According to HSE, Cu3Se2 (R32, rhombohedral) (on the lattice of Pd3Se2) has a computed band gap of 0.0 eV.
According to DFT-LDA, YTe (P-6m2, hexagonal) has a density of states within about 0.2 eV of the Fermi level of 1.321 states/eV per atom and a mean Fermi velocity of 2.698 10⁵ m/s.
According to r²SCAN, Sn3Cr (I4/mmm, tetragonal) has an energy of formation of 0.3 eV per atom.
At the HSE level, Sn6AgCo (R-3, rhombohedral) shows a bulk modulus of 60 GPa.
At the r²SCAN level, Sr2GeO4 (P21/c, monoclinic) (remark: doubtful) shows a hole mass (harmonic mean over directions) of 5.471 m_e.
At the GGA-PBEsol level, Al3GaP3As (R3m, rhombohedral) shows a transverse speed of sound in a polycrystal of 3.796 km/s and an elastic Debye temperature of 456.0 K.
According to DFT-LDA, HfCr3C2N2 (C2/m) has a density of states within about 0.2 eV of the Fermi level of 0.441 states/eV per atom.
According to optB88-vdW, BiSnAu2 (P3m1, trigonal) (remark: doubtful: it includes the strain energy of another functional's geometry) has an energy of formation of 0.0 eV per atom.
According to GGA-PBEsol, HfSiGe2O8 (C2/m, monoclinic) has a mean electron mass of 0.34 electron masses.
According to HSE, ZnBa2O2Cl2 (C2/m, monoclinic) (remark: doubtful: two programs disagree under PBEsol) has a lattice constant a of 11.68 Å and a mean distance from the Ba site to its 3 nearest neighbours of 2.582 Å.
At the SevenNet-0 (machine-learned potential) level, Ni4PdPtFe2 (P4/mmm, tetragonal) shows an elastic constant C44 of 72.83 GPa, a Poisson's ratio (Hill average) of 0.347, a longitudinal speed of sound in a polycrystal of 4.181 km/s, a transverse speed of sound in a polycrystal of 2.023 km/s and an elastic Debye temperature of 292.5 K.
At the GLLB-SC level, zircon-type HfSiO4 (+1% biaxial strain in the (001) plane) shows a computed smallest direct gap of 8.996 eV.